DFT results

When *CCH2CH2CHCCH2CHC → *CCH2CH2CCCH2CHC + *H over Ir(211) is calculated with RPBE//rev-vdW-DF2, the transition-state energy relative to the adsorbed reactant is 1.49 eV. We ran RPBE//rev-vdW-DF2 on scission of BBB* into B2* and B* on the (100) face of the δ phase of Ni2Si terminated by Ni (axes b < a < c) (remark: the saddle has no imaginary mode on a rigid slab; the surface itself rearranges; the top lies below the separated reactants or products) and found that its transition-state energy relative to the adsorbed reactant is 0.58 eV.